Computed values

1. LaPdSi (P-6m2), +2.4% uniaxial deformation along [1-100]: DFT-HSE06 calculated band gap 0.00 eV
2. SrPdSb (P63/mmc): DFT-PBEsol lowest optical phonon at the zone centre (negative if imaginary) 53.10 cm⁻¹, resistivity from phonons at 300 K (in the basal plane) 27.61 μΩ cm, resistivity from phonons at 300 K (along c) 245.4 μΩ cm, electron-phonon coupling constant λ 0.582, electrons' mean free path at 300 K 4.444 nm
3. GeSi10C (P3m1), +1.5% biaxial strain in the (11-20) plane, other dimensions held: MACE-MPA-0 (machine-learned potential) lowest optical phonon at the zone centre (negative if imaginary) 58.66 cm⁻¹
4. NbOsSb (F-43m): MACE-MPA-0 (machine-learned potential) bulk modulus 218 GPa
5. V2TaMoSi4 (Pmm2): DFT-PBEsol density of states within about 0.2 eV of the Fermi level 0.611 states/eV per atom, shear modulus (Hill average) 54.87 GPa, Young's modulus (Hill average) 150.0 GPa, Poisson's ratio (Hill average) 0.367, longitudinal speed of sound in a polycrystal 5.982 km/s, transverse speed of sound in a polycrystal 2.741 km/s
6. Ga2AlNP2 (I-4m2), -2.4% biaxial strain in the (001) plane: rSCAN volume 16.7 Å³ per atom
7. Mg2CdS2Se (Cmc21): PET-OMat-S (machine-learned potential) (remark: without LO-TO splitting) top optical phonon 330 cm⁻¹
8. V2CdCl6 (C2/m): SOGGA (remark: not the ground state; doubtful: it includes the strain energy of another functional's geometry) energy of formation -1.09 eV per atom
9. TiZnSb (P4/nmm): DFT-r2SCAN volume 19.3 Å³ per atom
10. stannite-type CuMn2InSe4 (I-42m), biaxially strained by -2.25% in the (001) plane: r²SCAN+rVV10 volume 23.9 Å³ per atom
11. LiCa2BiO (P4/mmm): DFT (LDA) calculated band gap 0.27 eV
12. Sc2Co3Al (R-3m): PET-OMat-S (machine-learned potential) energy of formation -0.43 eV per atom